First-principles data

At the PET-OMat-S (machine-learned potential) level, ZrCoP (F-43m) shows a GH of 86.66 GPa, a Young's modulus (Voigt–Reuss–Hill average) of 222.2 GPa, a c11 of 302.6 GPa, a c12 of 103.7 GPa, a c44 of 79.05 GPa and a Poisson's ratio νH in the Hill approximation of 0.282.